- Mn4SiSb2 in #140: DFT (r2SCAN) sizes of spin moments (with spin-orbit coupling, Mn) 3.56 μB
- CdSnVF6 in #163: r²SCAN+U sizes of spin moments (with spin-orbit coupling, V) 2.29 μB, net spin moment (with spin-orbit coupling) 3.00 μB per formula unit